DFT results

r²SCAN gives KScTe₂O₈ (space group C2/c) a ΔE_hull of 0.0 meV per atom, an atomisation energy per atom of 4.49 eV/atom, a mass density of 5.25 g/cc and a DFT+SOC formation energy of -1.795 eV/atom.